Task: estimate the PBEsol ΔSCF on r²SCAN+rVV10 geometries result for an O atom (bonded to C; O-C 1.14 Å) of intact adsorbed Mo(CO)6 on pristine (001) facet of C54-type TiSi2 (at a coverage of 0.64/nm²) (remark: not checked against measurements; the thin slab distorts; the surface is metastable, as it has a lower form; at best metastable, as a reacted form is lower).
Answer: core-level shift (CLS) of O 1s, after addition of the surface's pre-adsorption work function, with respect to O bound to C in the free hexacarbonylmolybdenum(0) molecule -3.05 eV

Q: What does r²SCAN+rVV10 on r²SCAN geometries give for an added Ag atom in a-SiCN:H (H content 39 at.%) (-1 charge state, Fermi level at the middle of the gap, averaged over supercells using the most stable site in each) (remark: not checked against measurements; the glass is a bond-switching model)?
A: The dissolution energy relative to bulk Ag is 1.87 eV and the solution energy relative to a free Ag atom is -1.30 eV.

Q: What does rev-vdW-DF2 give for the barrier-top configuration for N diffusion into ferromagnetic Co(0001) (adsorbed nitrogen at 4.2 atoms per nm² (2 per cell), only the most loosely bound atom going subsurface, between its most favorable sites on the surface and at most 2.15 Å below it)?
A: The perpendicular height of nitrogen measured from the outermost atoms of the clean surface is -0.06 Å, the minimum N–Co interatomic distance is 1.69 Å, the distance between N and its nearest N neighbour in the adsorbed layer is 3.33 Å, the Bader charge on N is -0.95 e and the Δm of the slab is -4.5 μB.

Q: What does rev-vdW-DF2 give for the band of the symmetric N-H stretch of hydrogen-bonded NH2 bonded to Si (one mode per cell) at the reacting site after the step N-H* + SiMe3(NMe2) → N-SiMe3* + HNMe2 on β-Si3N4(10-10) with 4.5 NH2 and 4.5 NH per nm² (1.3 nm² cell) (remark: such values missed their lab check in r2SCAN+rVV10; the product may have lower forms)?
A: The vibrational frequency in the harmonic approximation is 3313 1/cm.